Simulation summary

Q: What does r²SCAN+U give for ScCrAsO6 (space group P4_2nm, no. 102)?
A: The Bader partial charge averaged over Sc sites is 2.14 e, the Bader partial charge averaged over Cr sites is 2.10 e, the Bader partial charge averaged over As sites is 2.90 e and the Bader partial charge averaged over O sites is -1.19 e.

Q: What does DFT-r2SCAN give for Ba3Mg2Al7 (space group R-3m, no. 166)?
A: The Bader partial charge averaged over Ba sites is 1.02 e, the Bader partial charge averaged over Mg sites is 1.36 e and the Bader partial charge averaged over Al sites is -0.83 e.